Simulation summary

We ran r²SCAN on Lu<sub>2</sub>Pd<sub>2</sub>Si (Immm, orthorhombic) and found that its ρ is 10.29 g/cm3, its average nearest-neighbor distance is 2.664 Å, its a-axis length is 4.215 Å, its cell length b is 5.451 Å, its lattice parameter c is 8.303 Å and its mean distance between the lutetium site and the 15 closest atoms is 3.206 Å.